DFT results

We ran r2SCAN+SOC on monoclinic Ba3MgZn2Cu6 (C2/m) (remark: doubtful: it includes the strain energy of another functional's geometry) and found that its energy of mixing from BaMgCu2 and BaZnCu2 in the R-3m structure is 5.838 meV/atom.